First-principles data

Formula; System; Method; Remark; Hf 4f7/2 relative binding energy (substrate line set to zero) [eV]
OH-terminated m-HfO2(-111) (terminal OH: 2.3 nm⁻², bridging OH: 2.3 nm⁻²); "surface Hf atom (bonded to 7 O; 1.6 Å below the adsorbate-free surface's top heavy atom) beside reacted HF (split into F (on Hf) and H (on O)), surface concentration Γ = 0.76 nm⁻²"; PBEsol ΔSCF on r²SCAN+rVV10 geometries; "its lab check passed, but had no case like this; other products may be lower; less sure for a transition metal in a compound"; 0.29